With r2SCAN, calibrated, we obtain for rhombohedral LaFeO$_{3}$ [R$\bar{3}$c] (element: Fe) a ⁵⁷Fe Mössbauer isomer shift δ of 0.47 mm/s.